Simulation summary

At the DFT-PBEsol level, a (001)-oriented film of Sr$_2$AuC (~10 Å thick, outermost Au replaced by As) shows a work function Φ of 2.8 eV. At the RPBE level, the (11-20) surface of PbCdSTe (space group R3m) (6.4 Å film) shows a calculated VBM–CBM gap of 1.9 eV. At the HSE06@PBE level, a (010) slab of ordered Ga$_{0.2}$Al$_{0.8}$As (space group Cm, No. 8) (film 6.0 angstroms in thickness) shows a calculated VBM–CBM gap of 1.0 eV. At the DFT-PBEsol level, the point defect Cd$_{\mathrm{Al}}$ in ordered In$_{0.5}$GaAl$_{0.5}$O$_3$ (space group R3, No. 146) (sublattice concentration 1/4) shows a net spin magnetic moment per cell of 0.999 μ_B and a largest atomic spin magnetic moment of 0.117 μ_B. At the DFT-PBEsol level, the (010) surface of marcasite-type RuSb2 (space group Pnnm) (13.3 Å film) shows a γ$_{surf}$ of 1.3 J/m2. According to DFT-r2SCAN, InGa$_2$P$_2$As (space group Cm, No. 8) has a smallest interatomic separation of 2.359 Å. According to DFT-PBE, a (11$\bar{2}$0) slab of AlNbN$_2$ (space group R$\bar{3}$m, No. 166) (film 5.7 angstroms in thickness) has a calculated VBM–CBM gap of 0.0 eV. According to DFT-PBE, the neutral point defect Cu$_{\mathrm{In}}$ in delafossite copper indium oxide (biaxially strained by -2% in the (0001) plane, supercell of 28 atoms, pure-element chemical potentials) has a formation energy of 2.6 eV.